First-principles data

compound & system & functional & remark & NQCC C_Q for Ga-71 [MHz] & quadrupole asymmetry parameter η \\
\hline
amorphous phase of InGaZnO4 (270 K/ps quench) & Ga atom (bonded to 4 O; 3.87 Å from the defect) at interstitial H (charge +1; as a hydroxyl; nearest metals Ga at 2.3 Å, Ga at 2.7 Å, Zn at 2.7 Å, In at 2.8 Å and Zn at 3.0 Å) & r2SCAN & such values missed their lab check; a learned potential made the glass & -13.6 & 0.88 \\